Simulation summary

compound	system	method	remark	¹⁷O quadrupole coupling C_Q (eQV_zz/h) [MHz]
amorphous-phase InGaZnO4	O atom (bonded to 3 In and 1 Zn; 2.61 Å from the defect) at an O vacancy (charge 0; the missing O was bonded to 3 In and 1 Ga; nearest metals Ga at 1.4 Å, In at 1.9 Å, In at 2.2 Å, In at 2.6 Å and Ga at 3.4 Å)	HSE06 on r2SCAN geometries	such values missed their lab check; a learned potential made the glass	1.79
amorphous phase of In-Ga-Zn-O with 1:1:4 cation stoichiometry	O atom (bonded to 4 Zn; 3.67 Å from the defect) at an O vacancy (charge +2; the missing O was bonded to 1 In, 1 Ga and 1 Zn; nearest metals Ga at 1.9 Å, In at 2.1 Å, Zn at 2.3 Å, Zn at 3.2 Å and Zn at 3.3 Å)	HSE06 on r2SCAN geometries	such values missed their lab check; a learned potential made the glass; includes a lasting rearrangement of the glass	1.35
amorphous phase of In-Ga-Zn-O with 1:3:2 cation stoichiometry	O atom (bonded to 3 Ga; 3.25 Å from the defect) at interstitial H (charge -1; as H on metal; nearest metals Ga at 1.6 Å, Zn at 1.8 Å, Ga at 3.0 Å, Ga at 3.3 Å and Zn at 3.4 Å)	HSE06 on r2SCAN geometries	such values missed their lab check; a learned potential made the glass; usually not the lowest form at this charge	4.06
amorphous-phase Ga2O3	O atom (bonded to 3 Ga; 3.67 Å from the defect) at interstitial H (charge +1; as a hydroxyl; nearest metals Ga at 2.4 Å, Ga at 2.5 Å, Ga at 2.7 Å, Ga at 3.1 Å and Ga at 3.3 Å)	LAK on r2SCAN geometries	such values missed their lab check; a learned potential made the glass; includes a lasting rearrangement of the glass	-4.21